DFT results

| compound | functional | remark | specific heat capacity in the harmonic approximation at 100 K [J/(g K)] | specific heat capacity in the harmonic approximation at 150 K [J/(g K)] | specific heat capacity in the harmonic approximation at 200 K [J/(g K)] | specific heat capacity in the harmonic approximation at 250 K [J/(g K)] | specific heat capacity in the harmonic approximation at 300 K [J/(g K)] | specific heat capacity in the harmonic approximation at 400 K [J/(g K)] |
|---|---|---|---|---|---|---|---|---|
| a-(Zr₀.₃₉Ti₀.₃₅Si₀.₂₆)O₂ | r2SCAN+rVV10 | a learned potential made the glass | 0.212 | 0.337 | 0.436 | 0.513 | 0.572 | 0.652 |
| amorphous Ge12Se50Te38 | r2SCAN+rVV10 | a learned potential made the glass | 0.195 | 0.224 | 0.237 | 0.244 | 0.248 | 0.252 |
| amorphous Fe83P12Mo5 | DFT-r2SCAN | a learned potential made the glass | 0.240 | 0.327 | 0.373 | 0.399 | 0.415 | 0.431 |
| amorphous hafnium aluminum silicon oxide (Hf₀.₆₅Al₀.₂₇Si₀.₀₈O₁.₈₆₅) | r2SCAN+rVV10 | a learned potential made the glass | 0.128 | 0.196 | 0.253 | 0.297 | 0.330 | 0.374 |